First-principles data

rev-vdW-DF2//r2SCAN+rVV10 run on mono-H-terminated Si(111), one H per top-layer Si, etch step (*Si)SiH2F → *SiF + SiH2(g) (SiH2 leaving), 1.15 nm² slab cell (remark: r2SCAN+rVV10 missed its lab check on barriers; a structure isn't fully relaxed; the products lie above the transition state; the saddle covers only part of the step) finished: overall barrier including desorption (largest rise from any state to a later one) = 2.83 eV